free-standing (100) slab of polar orthorhombic (Pca21) HfO₂ with 8 cation layers, polar axis c, with 2 H2O taken up on each face per 25 Å² cell by r2SCAN+rVV10 (remark: not checked against measurements) -> fraction of the bulk polar displacement present at the slab centre, along the bulk polar direction 98 %, in-plane polar displacement of cations relative to anions at the film centre (magnitude) 0.281 angstrom, absolute out-of-plane polar displacement of the cations with respect to the anions at mid-film 0.000 angstrom
H/Si(111) (initially one H atop each surface Si) with 5.2 × 10¹⁴ cm⁻² of added HCl, recoil ejection of Cl from the surface, kick along the outward normal to the Cl atom, which has 1 Cl-Si bond to the surface and is outermost, 1.15 nm² cell at 0 K by r²SCAN (remark: this method missed its lab check on differences between elements' cohesive energies) -> unrelaxed removal energy of neutral Cl (all atoms fixed) 4.46 eV
NH₂⁻ formation from CrO₂(NH₂)₂ by gas-phase DEA with loss of neutral CrO₂(NH₂) by ωB97M-V//ωB97X-D3(BJ) (remark: not checked against measurements; unsure, as CCSD(T) disagrees; the double hybrid and the other functionals disagree; a structure keeps a stray imaginary mode) -> thermochemical threshold at 0 K 1.82 eV
reaction between surface-bound ScI₃ and Al that leaves ScI₂ and AlI adsorbed on an Al₃Sc(111) surface terminated by both aluminum and scandium by rev-vdW-DF2 -> length of the breaking Sc-I bond in the transition state 4.82 angstrom, forming I-Al bond distance at the TS 2.56 angstrom, magnitude of the TS imaginary frequency with the slab atoms held fixed 18 1/cm, net Bader charge of the adsorbate at the transition state -0.15 e, zero-point energy correction to the forward activation energy 0.00 eV
amorphous In-Ga oxide (In:Ga = 1:1), Ga atom (bonded to 5 O; 3.00 Å from the defect) at an O vacancy (charge +2; the missing O was bonded to 2 In and 1 Ga; nearest metals In at 2.1 Å, In at 2.7 Å, Ga at 3.0 Å, Ga at 3.1 Å and Ga at 3.2 Å) by LAK on r2SCAN geometries (remark: such values missed their lab check; a learned potential made the glass; includes a lasting rearrangement of the glass) -> gallium-71 quadrupolar coupling C_Q 16.2 MHz
Zn in fcc Al: grain-boundary diffusion, Σ9 (221)[11̄0] symmetric tilt by GGA-PBEsol (remark: the same calculation in r2SCAN missed its lab check) -> excess energy of Zn on a substitutional site over the most favorable Zn configuration there 0.00 eV, excess energy of the Zn_Al–V_Al defect complex over the most favorable Zn state there 0.42 eV, energy penalty for Zn as an interstitial or interstitialcy relative to its most stable state there 0.25 eV
one Ag adatom on pristine θ-TaN(0001) with Ta termination by transition-state theory on r2SCAN+rVV10 with rev-vdW-DF2's prefactor (remark: this method missed its lab check on barriers; the slab's magnetism may be an artefact) -> jump rate per path along the easiest diffusion direction at 25 °C 3.8e+09 s⁻¹, jump rate per path along the easiest diffusion direction at 100 °C 1.3e+10 s⁻¹, jump rate per path along the easiest diffusion direction at 250 °C 4.9e+10 s⁻¹
single Cu atom on unsupported 1H-phase WS₂ monolayer with one substitutional O at an upper-face S site, where it lands from above, in a periodic sheet of 81 atoms by r2SCAN+rVV10 -> top filled electronic level, measured from the vacuum level on the side where the atom sits -4.37 eV, lowest unoccupied level relative to vacuum on the atom side -4.04 eV
clean (0001) facet of Ru, reaction HfCp(OMe)3 → C8H13HfO3* + H* (by C-H scission; HfCp(OMe)3 = (cyclopentadienyl)trimethoxohafnium), 1.01 nm² cell by RPBE//r2SCAN+rVV10 (remark: r2SCAN+rVV10 missed its lab check on barriers; crowded by its periodic images) -> barrier height measured from the adsorbed state 0.92 eV, energy of the transition state with respect to the separated reactants 1.29 eV
NHNH(a) → 2 NH(a) over Mo(321) by rev-vdW-DF2 (remark: not checked against measurements) -> reaction energy relative to isolated adsorbed species, without coadsorbate interactions -2.38 eV
HfO₂ (polar orthorhombic Pca2₁) doped with Sc on 6.25% of the cation sublattice and charge-balanced by vacancies on 1.56% of O sites, (111) film at +1% biaxial strain, one quasi-random Hf30Sc2O63 cell by r2SCAN+rVV10 -> cell volume normalized per cation site 33.52 Å^3, mean polar off-site displacement of the anion sublattice from fluorite 0.264 angstrom, σin-plane, mean (+ tensile, − compressive) 3.7 GPa
the gas-phase dissociation CF2ClCF2Cl⁻ (much stretched) → CF2ClCFCl + F⁻, parent molecule: 1,2-dichlorotetrafluoroethane by ωB97M-V//ωB97X-D3(BJ) (remark: not checked against measurements) -> D(0 K) 2.34 eV
OH-terminated a-WO₃ (4.1 OH/nm²) as a model for tungsten native oxide, reaction O-H* + Hf(NMe2)4 → O-Hf(NMe2)3* + HNMe2 (Hf(NMe2)4 = tetrakis(dimethylamido)hafnium) at a full inhibitor layer of (dimethylamino)trimethylsilane (bound by SiMe3(NMe2) + H* → SiC3H9* + C2H7N; 2.7 per nm²), 1.46 nm² cell by rev-vdW-DF2//r2SCAN+rVV10 (remark: not checked against measurements; a surface atom is drawn up, over an unknown barrier; from a constrained structure, not a true saddle; one patch of a glass that a learned potential made; the true top may be higher) -> energy of the transition state with respect to the separated reactants 2.70 eV, barrier height measured from the adsorbed state 3.27 eV, change in transition-state energy on inhibition, inhibited minus uninhibited, most favourable site on each surface 3.80 eV
bixbyite indium(III) oxide (Ia3̄, No. 206), point defect Cu_{In}, in its lowest form at each charge by HSEsol (remark: the spin is unsure; the supercell may bias an open shell's anisotropy; not checked against measurements) -> lower bound over defect orientations of the formation energy change per unit tensile biaxial strain in the (001) plane, charge +1, Fermi level at VBM 41 meV/%, biaxial strain coefficient of the defect formation energy ((001) plane, tensile positive), highest value over all orientations, charge state +1, Fermi energy at the valence-band edge 121 meV/%, minimum ∂E_form/∂ε over orientations, uniaxial tension along [110] with lateral relaxation, charge state +1, Fermi level at Ev 10 meV/%, max. dE_f/dε over orientations (uniaxial stress ∥ [110], tensile ε > 0, q = +1, EF = E_VBM) 41 meV/%
isolated system of one neutral phosphorus atom and one neutral cobalt atom, lowest electronic state found, spin-unrestricted by scalar-relativistic ωB97M-V (remark: unlike r2SCAN's) -> number of excess majority-spin electrons at a distance of 1.2 Å 0.00, number of excess majority-spin electrons at a distance of 1.8 Å 2, number of excess majority-spin electrons at a distance of 2 Å 2
pristine RuAl (110) facet, surface Al atom (bonded to 6 Ru and 4 Al, and to Al of the adsorbate; 0.1 Å below the adsorbate-free surface's top heavy atom) beside intact adsorbed AlEt3, coverage 1.00 per nm² by RPBE ΔSCF on r2SCAN+rVV10 geometries (remark: its lab check passed, but had no case like this; its calibration, in a metal, may not carry over) -> BE(Al 2p3/2) relative to the Fermi edge with single-line experimental calibration 71.83 eV
polar orthorhombic ZrO₂ (No. 29) with Al on 6.25% of cation sites, filling adjacent cation planes perpendicular to the b axis one after another, and compensating vacancies on 1.56% of O sites, stress-free, Zr30Al2O63 cell, single domain, axis 1 the long one and 3 along the polarization as counted from fluorite by LDA (remark: not checked against measurements) -> elastic constant C11 343 GPa, elastic constant C22 385 GPa, elastic constant C33 383 GPa, elastic constant C23 131 GPa, elastic constant C13 115 GPa, elastic constant C12 145 GPa
an extra Mg atom in amorphous SiO2 of low density, mean over cells' lowest sites by PBEsol on r2SCAN geometries (remark: not checked against measurements; the glass is a bond-switching model) -> (2+/0) level relative to the valence band maximum 2.91 eV
zincblende SiGe, point defect Bᵢ, an ordered alloy, charge 0, spin 1/2, about Cs symmetry by r2SCAN on HSE06 geometries (remark: this charge is never the stable one) -> net unpaired spin on all boron atoms combined 0.02 electrons, net unpaired spin on all germanium atoms combined 0.67 electrons, net unpaired spin on all silicon atoms combined 0.32 electrons
low-k organosilicate glass (SiCOH) with a 1:3 CH3:Si ratio (Si₃₀C₁₀O₅₅H₃₀ supercell), reaction Si-O + H2 → Si-H + H-O of one molecule with one Si-O bond, at one 1.62 Å bond picked for a low transition state, with the attacked Si bonded to 4 O, and the leaving O to 2 Si at an angle of 122° to the bond by rev-vdW-DF2 on r2SCAN+rVV10 geometries (remark: the same calculation in r2SCAN+rVV10 missed its lab check on reaction energies; the glass is a bond-switching model) -> ΔE_rxn (vs. free molecule + empty glass, negative = favourable) 0.88 eV
reaction Co(iPr-amd)2* + H* → Co(iPr-amd)* + HiPr-amd* on Al/Co-terminated CoAl(110), HiPr-amd: N,N'-diisopropylacetamidine, iPr-amd: N,N'-diisopropylacetamidinate by rev-vdW-DF2 -> length of the breaking Co-N bond in the transition state 3.58 angstrom, forming N-H bond distance at the TS 1.31 angstrom, magnitude of the TS imaginary frequency with the slab atoms held fixed 1323 1/cm, net Bader charge of the adsorbate at the transition state -1.63 e, zero-point energy correction to the forward activation energy -0.05 eV
clean GaN(10-10), reaction Zn(C2H5)2(g) → ZnC2H5* + C2H5* (dissociative adsorption; ZnC2H5 goes to the N atom and C2H5 to the Ga atom) at two top atoms that surface each other across a trough (bare Ga and bare N), 1.32 nm² cell by r2SCAN+rVV10 (remark: not checked against measurements) -> reaction energy relative to the separated reactants -2.28 eV
AlCl₃ adsorbed on a bare ZrN(100) slab, coverage 0.73 per nm², intact by r2SCAN+rVV10 (remark: this method missed its lab check) -> E(adsorbate/surface) − E(surface) − ½E(Al₂Cl₆) -2.93 eV
missing O atom near the interface of amorphous Al₂O₃ with amorphous In₃GaZn₂O₈, 5.2 Å into the amorphous Al2O3 from interface 2, at a site bonded to 3 Al by HISS (remark: one site in one model; shallow levels aren't counted; the defect moves or rebonds away from this site; a lower structure may be missing) -> stable charge state across the a-In₃GaZn₂O₈ band gap 2 e